DFT results

formula & symmetry & method & result \\
\hline
Ti$_4$TaRh$_5$ & P4/mmm & DFT-r2SCAN & states at the Fermi level per eV per atom of its element (Ti 3d) 0.98; states at the Fermi level per eV per atom of its element (Ta 5d) 0.57; states at the Fermi level per eV per atom of its element (Rh 4d) 0.34 \\
TiPdAuZn & F$\bar{4}$3m & DFT-r2SCAN & mean Bader charge (Ti) 1.56 e; mean Bader charge (Pd) -0.81 e; mean Bader charge (Au) -1.13 e; mean Bader charge (Zn) 0.38 e \\
dittmarite-type KMgPO$_4$·H$_2$O & - & DFT-r2SCAN & field gradient Vzz (P) -2.51 ×10²¹ V/m²; field gradient's asymmetry (P) 0.72 \\
HfPd$_5$P & P4/mmm & DFT-r2SCAN & states at the Fermi level 0.41 per eV per atom \\